| Crystal | System | Method | Remark | Result |
|---|---|---|---|---|
| 5-layer stack of WS2 in AbA CaC AcA CaC AcA stacking | stacking order: bottom → top, anions: uppercase | rev-vdW-DF2 | not checked against measurements | interlayer distance between the facing atomic planes of layers 1 and 2 from the bottom 3.051 Å; interlayer distance between the facing atomic planes of layers 2 and 3 from the bottom 3.055 Å; interlayer distance between the facing atomic planes of layers 3 and 4 from the bottom 3.055 Å; interlayer distance between the facing atomic planes of layers 4 and 5 from the bottom 3.056 Å |
| 5-layer stack of WSe2 in AbA BaB CbC BaB AbA stacking | stacking order: bottom → top, anions: uppercase | LDA | not checked against measurements | interlayer distance between the facing atomic planes of layers 1 and 2 from the bottom 3.065 Å; interlayer distance between the facing atomic planes of layers 2 and 3 from the bottom 3.091 Å; interlayer distance between the facing atomic planes of layers 3 and 4 from the bottom 3.091 Å; interlayer distance between the facing atomic planes of layers 4 and 5 from the bottom 3.065 Å |
| 5-layer stack of BN in Ab Ca Ac Ba Ab stacking | stacking order: bottom → top, anions: uppercase | optB86b-vdW | not checked against measurements | interlayer distance between the facing atomic planes of layers 1 and 2 from the bottom 3.255 Å; interlayer distance between the facing atomic planes of layers 2 and 3 from the bottom 3.263 Å; interlayer distance between the facing atomic planes of layers 3 and 4 from the bottom 3.248 Å; interlayer distance between the facing atomic planes of layers 4 and 5 from the bottom 3.271 Å |
| 4-layer stack of H-MoTe2 in AbA CaC AcA CbC stacking | stacking order: bottom → top, anions: uppercase | r²SCAN+rVV10 | - | interlayer distance between the facing atomic planes of layers 1 and 2 from the bottom 3.569 Å; interlayer distance between the facing atomic planes of layers 2 and 3 from the bottom 3.524 Å; interlayer distance between the facing atomic planes of layers 3 and 4 from the bottom 3.569 Å |